DFT results

* rutile O₂Ti (space group P4₂/mnm), Os_{Ti} center, charge +1, spin 3/2, about D2h symmetry, nucleus: Ti with 6 O at 1.93 to 2.00 Å, 3.59 Å from the atom with the most spin, mean of 4 alike: PBEsol on HSE06 geometries (remark: hardly checked against measurements for such a metal) ⁴⁷Ti isotropic hyperfine coupling constant -1.08 MHz, dipolar hyperfine constant T for ⁴⁷Ti (A∥ = a_iso + 2T) -0.24 MHz
* m-HfO₂, Ti_{Hf}-Zr_{Hf}, charge +1, spin 1/2, about C1 symmetry, nucleus: Ti with 7 O at 1.88 to 2.24 Å, part of the defect, 2.06 Å from the atom with the most spin: HSE (remark: transition-metal guests' couplings missed their lab check; much of the isotropic part may be the PAW potential's error; the orbital term is left out, and may be large) ⁴⁷Ti isotropic hyperfine coupling constant 3.29 MHz